| formula | space group | method | lowest optical phonon at the zone centre (negative if imaginary) [cm⁻¹] |
|---|---|---|---|
| Mn-Fe-Pt-Ni compound Mn$_2$FePtNi$_2$ | #99 | MACE-MPA-0 (machine-learned potential) | 82.80 |
| Sr-Pd-Zn-Al compound SrPd$_2$ZnAl | #119 | DFT-HSE06 | 86.95 |